Calculated properties

Ti₂WSi₆ (C222, orthorhombic) / vdW-DF2 (remark: doubtful: it includes the strain energy of another functional's geometry) / ΔHf -0.06 eV per atom
Mg3Nb2O8 (C2/m), -3% uniaxial strain along [001] / DFT (r2SCAN) / average volume per atom 11.6 Å3/atom
Cu₂Al₃ (P3̄m1, trigonal), +1.2% [112̄0]/[0001] shear strain / DFT (r2SCAN) / average nearest-neighbor distance 2.454 Å / shortest Cu–neighbor distance in the first coordination shell 2.446 Å / maximum first-shell Cu–neighbour separation r_max 2.874 Å
CaRhP (I4₁md, tetragonal) / optB88-vdW / density of electronic states g(E) within roughly 0.2 eV on either side of the Fermi level 0.467 states/eV per atom
Sn2Zn2SSe3 (R3m) / DFT (r2SCAN) / ΔHf -0.53 eV per atom
Ge2Sn (P4/nmm) / hybrid DFT (HSE06) / calculated energy band gap 0.00 eV
YScCuAg (F-43m) / DFT (LDA) / density of electronic states g(E) within roughly 0.2 eV on either side of the Fermi level 0.687 states/eV per atom / ⟨vF⟩ 4.312 10⁵ m/s
InPO4 (I-4) / DFT-PBEsol / softest optical mode frequency at q = 0 (negative if unstable) 99.01 cm⁻¹ / average high-frequency dielectric constant 2.542 / long-wavelength refractive index n∞ averaged over polarisation directions 1.594 / optical birefringence (extraordinary minus ordinary) 0.014 [experiment: InPO4 (orthorhombic, Cmcm): refractive index 1.623 (greatest principal value)]
VTaCB (P6̄m2, hexagonal), same cell size and shape as VTaCN / DFT-PBEsol / basal-plane ρλ 16.53 10⁻¹⁶ Ω m² / ρ0 × λ (∥ c) 10.59 10⁻¹⁶ Ω m²
KGaH (R3̄m, rhombohedral) / OFR2 / ΔHf -0.23 eV per atom
Be₂Sn₂PAs₃ (C2, monoclinic), (001) biaxial strain, ε = +1.5% / hybrid DFT (HSE06) / average volume per atom 21.9 Å3/atom
Ba₂Zn₃CdO₆ (C2, monoclinic) / DFT-PBEsol (remark: without LO-TO splitting) / highest Γ-point phonon frequency 585 cm⁻¹
Pb₃Sb₂S₄Te₂ (R3̄m, rhombohedral) / DFT (LDA) / bulk modulus B0 49 GPa
BaCa2SrNb2O9 (P-3m1) / DFT-PBEsol (remark: doubtful: the cell and its end members may not have kept one structure) / formation energy referenced to the P3̄m1 phases of Ba₃SrNb₂O₉ and Ca₃SrNb₂O₉ -0.839 meV/atom
zinc monoantimonide (P1̄, triclinic) / hybrid DFT (HSE06) (remark: doubtful: it includes the strain energy of another functional's geometry) / ΔHf -0.08 eV per atom [experiment: ZnSb (Pbca): formation enthalpy -3.5 kcal/mol, or -0.0759 eV/atom (298 K)]
PbHg₂ZnTe₄ (P4̄m2, tetragonal) / hybrid DFT (HSE06) / calculated minimum direct band gap 1.163 eV